Calculated properties

Calculations on orthorhombic Ga$_{4}$AlAs$_{5}$ (Cmc2$_{1}$, orthorhombic) with the study of doping limits (r²SCAN+rVV10, against HSE06's band edges) yield a p-type Fermi level limit above E$_{v}$ of -0.96 eV and an n-type doping limit below the conduction band minimum of -0.01 eV. Calculations on Cs2ZnO2 (Ibam) with the study of doping limits (r²SCAN, against HSE06's band edges) yield a p-type Fermi level limit above E$_{v}$ of 0.35 eV.